First-principles data

HSE06 run on AgS in C2/m, no. 12 finished: computed band gap = 1.4 eV
r²SCAN run on YNi4Si2 in P42/mnm, no. 136, no spin finished: G = 75 GPa, Young's modulus (Y) = 195 GPa
PBE run on LaLu2BiO6 in R3 finished: volume per atom = 15 Å^3/atom
r²SCAN+D4 run on PI4Br in R3m finished: volume per atom = 47 Å^3/atom
r²SCAN run on Ag(BF4)F in P4/n, no. 85 finished: mass per unit volume = 4.01 g/cm3, energy relative to competing phases = -43 meV per atom, E_coh = 4.25 eV per atom
r²SCAN+rVV10 run on CuIn3SnP4 in R3m, no. 160 finished: net magnetic moment μ = 0.0 μB/atom
r²SCANh run on delafossite copper(I) aluminate in R-3m, no. 166 finished: ΔEf = -2.3 eV per atom
r²SCAN+rVV10 run on KLi2BN2 in I4/mmm, no. 139 finished: volume per atom = 12 Å^3/atom
r²SCAN+rVV10 run on CuBr2 in C2/m finished: net magnetic moment μ = 0.0 μB/atom
HSE06 run on AgZn2InS4 in Pmn21 finished: net magnetic moment μ = 0.0 μB/atom
PBE run on ScCo2B2 in I4/mmm, no. 139 finished: volume per atom = 10 Å^3/atom
r²SCAN+rVV10 run on Ag2BaTe2 in I4/mmm, no spin finished: ΔEf = -0.9 eV per atom